First-principles data

* orthorhombic bismuth metasilicate [Cmc21], Ti substituting for Bi, 1 of 8 replaced: r2SCAN total spin magnetic moment of the cell 1 μ_B, highest spin magnetic moment among all atomic sites 0.741 μ_B
* Ba4Hf3S10 [I4/mmm], Bi substituting for Hf (site 2 of 2), 1 of 6 replaced: PBEsol (remark: doubtful: the moment doesn't fit the electron count, so bands are partly filled on this k-mesh) total spin magnetic moment of the cell 0.512 μ_B, highest spin magnetic moment among all atomic sites 0.040 μ_B
* KGdS2 [R-3m], N substituting for S, with 12.5% nitrogen: PBEsol+U total spin magnetic moment of the cell 27 μ_B, highest spin magnetic moment among all atomic sites 6.868 μ_B
* scheelite-type calcium molybdenum oxide [I41/a], Pd substituting for Ca, 1 of 4 replaced: BLYP total spin magnetic moment of the cell 2 μ_B, highest spin magnetic moment among all atomic sites 1.164 μ_B
* double perovskite LiLa2MoO6, neutral Mo monovacancy, cell size N_atoms = 40: PBEsol total spin magnetic moment of the cell 2 μ_B
* hexagonal perovskite barium nickel trioxide, W substituting for Ni, 1 of 6 replaced: PBEsol total spin magnetic moment of the cell 2 μ_B, highest spin magnetic moment among all atomic sites 0.634 μ_B
* Sr2ZrMnO6 [Fm-3m], La substituting for Sr, 1 of 8 replaced: r2SCAN (remark: not the ground state; doubtful: the run may have ended in a false, metastable or unconverged electronic or spin state) total spin magnetic moment of the cell 13 μ_B, highest spin magnetic moment among all atomic sites 2.841 μ_B
* GaAl4B3N8 [Cm], neutral Al vacancy (site 3 of 4), 48-atom cell: HLE17 total spin magnetic moment of the cell 2.998 μ_B, highest spin magnetic moment among all atomic sites 0.649 μ_B